Simulation summary

| compound | symmetry | system | method | remark | result |
|---|---|---|---|---|---|
| monoclinic Mg3Sn2ZnO6 | Pm | neutral Va_O center (next to 4 Mg), 24-atom supercell, elemental reference states | vdW-DF2 | doubtful: it includes the strain energy of another functional's geometry | formation enthalpy 6.21 eV |
| tetragonal Zr3Pd2In | P4/mmm | (110) face, 4.4 Å thin film | HSE06 | - | work function φ 3.80 eV |
| tetragonal Pu4SO3F4 | I-42m | - | PBEsol+U | doubtful: the result may have an error that comes from the set-up or the analysis | maximum local spin moment 4.284 μB |
| Pt3PdS8 | R-3m | - | PBEsol+DMFT | - | long-time d-shell moment in the paramagnet (maximum over sites) 0.012 μB; instantaneous d-shell moment (maximum over sites) 1.008 μB |
| Ta3Nb2Te4 | Cm | - | MACE-MPA-0 (machine-learned potential) | - | formation energy -0.25 eV atom⁻¹ |
| L12 Ni3Fe | - | Zr_Fe center, site fraction 1/8 | MACE-MPA-0 (machine-learned potential) | - | substitution energy E_sub -0.53 eV |
| cubic perovskite BaNbO3 | Pm-3m | - | vdW-DF | doubtful | electronic density of states near the Fermi level (within about 0.4 eV) 0.295 states/eV per atom |
| tetragonal Rh3Ni4 | I4/mmm | (001) face, 12.2 Å thin film | PBEsol+DMFT | - | long-time d-shell moment in the paramagnet (maximum over sites) 0.301 μB; instantaneous d-shell moment (maximum over sites) 1.314 μB; quasiparticle mass enhancement factor m*/m_b 1.769 |
| tetragonal AuAl | P4/nmm | (100) face, 10.6 Å thin film | rMS-RPBEl | - | electronic density of states near the Fermi level (within about 0.2 eV) 0.309 states/eV per atom |
| ullmannite-type IrSbS | - | (001) face, 9.0 Å thin film | r2SCAN+rVV10 | - | VBM depth below vacuum 5.09 eV |
| monoclinic Hg2MnTcF12 | C2/m | - | BEEF-vdW | doubtful | net magnetic moment μ 0.19 μ_B/atom |
| rhombohedral KGdTe2 | R-3m | - | HSE12 | - | maximum local spin moment 7.071 μB |
| Ag2SiS3 | Cmc21 | - | HSE12s | - | theoretical energy gap 2.58 eV |
| trigonal TaWN | P31m | (10-10) face, 9.0 Å thin film | r2SCAN+D3(BJ)-ATM | - | work function φ 4.28 eV |
| monoclinic TiMoTaC3 | C2/m | (010) face, 9.3 Å thin film | r2SCAN | - | avg. NN distance r_NN 2.098 Å; separation of the film's two opposite outermost atomic planes 7.775 Å; shortest interatomic distance 2.040 Å |
| Sr2AuZn5 | P21/m | Li substituting for Au, 1 in 4 | HSE06 | - | electronic density of states near the Fermi level (within about 0.4 eV) 0.448 states/eV per atom |
| trigonal Ti3MoRh2 | P-3m1 | (10-10) face, 7.5 Å thin film | r2SCAN | - | work function φ 3.58 eV |
| cubic CrIrGa2 | Fm-3m | (110) face, 10.7 Å thin film | PBEsol | - | work function φ 4.78 eV |
| monoclinic CsIBr | Cm | - | HSE06 | - | formation energy -1.32 eV atom⁻¹ |
| IrRh | R-3m | Co substituting for Ir, 1 in 16 | HSE06 | - | electronic density of states near the Fermi level (within about 0.4 eV) 0.779 states/eV per atom; spin polarization ratio near the Fermi energy -3.63 %; maximum local spin moment 2.407 μB |
| hexagonal ordered Ba0.5Ca0.5S | P63/mmc | (11-20) face, 6.2 Å thin film | HSE06 | - | E_surf 0.70 J/m² |
| cubic SrCu3O4 | Pm-3n | neutral F_i center, 32-atom supercell, elemental reference states | TM | doubtful: it includes the strain energy of another functional's geometry | formation enthalpy -0.60 eV |
| Sc2Fe3Cu | P63/mmc | - | MACE-MPA-0 (machine-learned potential) | - | bulk elastic modulus 117 GPa |
| Cs2AsF5 | I4mm | - | PBEsol | - | average volume per atom 22.3 Å3/atom |